tetragonal Hf-Ru-Ni compound Hf2RuNi in P4/mmm, tetragonal / PBE / formation energy per atom: -0.59 eV per atom
Ag2AlGaS4 in I-4, neutral Al-on-Ga antisite, 32-atom cell, from the pure elements / r2SCAN+D4 (remark: doubtful: it includes the strain energy of another functional's geometry) / formation energy: -1.13 eV
trigonal NbSi2C3 in P3m1, trigonal, neutral carbon-on-silicon antisite (site 1 of 2), 24-atom cell / revPBE / density of states within about 0.4 eV of the Fermi energy: 0.278 states/eV per atom
trigonal GaInNSb in P3m1, trigonal / PBEsol / density of states within about 0.4 eV of the Fermi energy: 0.217 states/eV per atom
A-type yttrium(III) oxide / r2SCAN (remark: doubtful: it includes the strain energy of another functional's geometry) / formation energy per atom: -3.88 eV per atom [observed: Y2O3 (Ia-3): formation enthalpy = -1900 kJ/mol, or -3.9 eV/atom (298 K)]
CsK4 in C2/m, (010) surface, 14.7 Å film / WC (remark: doubtful) / DOS at EF: 0.596 states/eV per atom
SnPt2Se6 in C2/m, sheet, 2 layers / r2SCAN+rVV10 / calculated bandgap energy: 0.61 eV
cubic CuCo4AlSe8 (copper cobalt aluminum selenide) in F-43m, cubic / SevenNet-l3i5 (machine-learned potential) / bulk modulus K: 84 GPa
fluorite-type CoSi2 in Fm-3m, neutral Co vacancy, 24-atom cell / PBEsol / density of states within about 0.4 eV of the Fermi energy: 0.338 states/eV per atom
Hf2TiN3 in I4/mmm, (001) surface, 13.5 Å film / PBE / density of states within about 0.2 eV of the Fermi energy: 0.372 states/eV per atom
tetragonal LaPtGe (lanthanum platinum germanide) in I4_1md, tetragonal, (110) surface plane, 6.1 Å film / PBEsol / vacuum work function: 3.59 eV
trigonal MgCd2Hg3Te6 (magnesium cadmium mercury telluride) in P3m1, trigonal, substitutional gold on the mercury site (site 2 of 3), 11.1% Au / r2SCAN / calculated E_LUMO − E_HOMO: 0.000 eV
In4Te2SeS in P3m1, neutral In vacancy (site 1 of 4), 32-atom cell / LDA (remark: doubtful) / total magnetization of the cell: 0.424 μ_B / largest local magnetic moment (spin contribution): 0.041 μ_B
GaVC2 in P1, Hg substituting for Ga (site 5 of 5), 1 in 10 / PBEsol (remark: doubtful) / b lattice parameter: 5.575 Å
Pt3Al in I4/mcm, Ge substituting for Al, 1 in 8 / PBE / lattice parameter along the a axis: 5.517 Å / length of lattice vector c: 7.954 Å / ⟨dNN⟩ (dopant site, 12-fold coordination): 2.797 Å / ΔV_atom/V_atom: 0.421 %
tetragonal Hf3Si2 (hafnium silicide) in P4/mbm, tetragonal, substitutional titanium on the hafnium site (6-fold site), 1 in 18 / r2SCAN / density of states within about 0.4 eV of the Fermi energy: 0.625 states/eV per atom
NaCl-type cadmium(II) sulfide(001) surface, 10.8 Å film / LDA / mean distance to the closest neighbouring atom: 2.617 Å / slab thickness between the outermost nuclei: 8.130 Å / shortest interatomic contact: 2.586 Å
monoclinic HfSnO4 (hafnium tin oxide) in P2_1/c, monoclinic, (010) surface plane, 9.6 Å film / HSE06@PBE / electron affinity: 5.01 eV
orthorhombic SnGe2SiO8 in Imm2, orthorhombic, substitutional boron on the germanium site (site 2 of 2), 25% B / PBEsol / lattice parameter along the a axis: 6.223 Å / b lattice parameter: 6.321 Å / length of lattice vector c: 5.944 Å / ⟨dNN⟩ (dopant site, 6-fold coordination): 1.918 Å / ΔV_atom/V_atom: 0.280 %
monoclinic InAl5P3As3 in Pm, monoclinic / PET-OMAD-S (machine-learned potential) / formation energy per atom: -0.43 eV per atom
trigonal MgHgZnTe3 (magnesium mercury zinc telluride) in P3m1, trigonal / PBEsol / lattice parameter along the a axis: 4.477 Å / length of lattice vector c: 11.04 Å
monoclinic Cd2P3I(001) surface in C2/c, monoclinic, 11.1 Å film / PBE+D3(BJ) / ionization potential (IP): 4.95 eV
orthorhombic ordered IrGe0.25Si0.75 in Pmc2_1, orthorhombic, substitutional arsenic on the silicon site (site 2 of 3), 16.7% As / PBEsol (remark: doubtful) / lattice parameter along the a axis: 3.475 Å / b lattice parameter: 12.30 Å
rhombohedral ordered AlP0.4As0.6 in R3m, rhombohedral, neutral vacant phosphorus site (site 2 of 2), 40-atom cell, from the pure elements / PBE (remark: doubtful: it includes the strain energy of another functional's geometry) / formation energy: 3.87 eV
Ag3Cu3In2 in Pmm2, Mg substituting for In (next to 4 Ag, 2 Cu and 6 In), 25% Mg / PBEsol (remark: doubtful) / lattice parameter along the a axis: 2.891 Å / b lattice parameter: 8.878 Å / length of lattice vector c: 4.971 Å / ⟨dNN⟩ (dopant site, 12-fold coordination): 2.873 Å / ΔV_atom/V_atom: -3.572 %
orthorhombic Li3PSe2S2 in Fmm2, orthorhombic / SevenNet-0+D3(BJ) (machine-learned potential) / bulk modulus K: 27 GPa
face-centered cubic copper / PBEsol+D3 / calculated bandgap energy: 0.00 eV [observed: band gap = 0 eV (a metal, no gap)]
B6PN5 in P31m, neutral O interstitial, 36-atom cell / PBE / calculated maximum gap around the Fermi energy: 2.368 eV / calculated E_LUMO − E_HOMO: 2.368 eV
trigonal ordered Sn0.25Si0.75(11-20) surface in P3m1, trigonal, 6.0 Å film, hydrogen-capped / PBEsol / surface energy referenced to the bulk and molecular H2: 0.152 J m-2
rhombohedral WRu3O8 (tungsten ruthenium oxide) in R-3, rhombohedral, substitutional fluorine on the oxygen site (next to 3 Ru), 6.25% F / PBE / density of states within about 0.4 eV of the Fermi energy: 0.583 states/eV per atom
HfWN2 in P-6m2, (11-20) surface, 7.4 Å film / PBEsol (remark: doubtful: it includes the strain energy of another functional's geometry) / surface energy: 2.20 J m-2
tetragonal Hf2TaC3 (hafnium tantalum carbide) in I4/mmm, tetragonal, (001) surface plane, 6.8 Å film / PBE (remark: doubtful: it includes the strain energy of another functional's geometry) / surface energy: 1.74 J m-2